formula, space group, method, result
CoPdNi6Ge4Si4, Cm, PET-OMat-S (machine-learned potential), shear modulus (Hill average) 58.86 GPa; Young's modulus (Hill average) 156.0 GPa; highest zone-centre vibration of the computed cell 390.5 cm⁻¹; energy of mixing from PdNi3Ge2Si2 and CoNi3Ge2Si2 in the Pm structure 3.165 meV/atom; Poisson's ratio (Hill average) 0.325; longitudinal speed of sound in a polycrystal 5.606 km/s
ordered Mg0.5Zn0.5Si0.5Ge0.5O3, R3, MACE-MPA-0 (machine-learned potential), shear modulus (Hill average) 75.80 GPa; Young's modulus (Hill average) 196.8 GPa; elastic constant C11 352.8 GPa; elastic constant C12 137.0 GPa; elastic constant C13 65.78 GPa; elastic constant C33 255.9 GPa
Cd3HgSeTe3, Cm, PET-OMat-S+D3(BJ) (machine-learned potential), shear modulus (Hill average) 12.22 GPa; Young's modulus (Hill average) 33.32 GPa; highest zone-centre vibration of the computed cell 169.0 cm⁻¹; energy of mixing from Cd4SeTe3 and Hg4SeTe3 in the Cm structure 2.511 meV/atom; Poisson's ratio (Hill average) 0.363; longitudinal speed of sound in a polycrystal 3.019 km/s
TiAl3O6, R3, MACE-MPA-0 (machine-learned potential), shear modulus (Hill average) 110.8 GPa; Young's modulus (Hill average) 283.7 GPa; highest zone-centre vibration of the computed cell 687.7 cm⁻¹; energy of mixing from Al2O3 and Ti2O3 in the R-3c structure 66.07 meV/atom; Poisson's ratio (Hill average) 0.280; longitudinal speed of sound in a polycrystal 9.440 km/s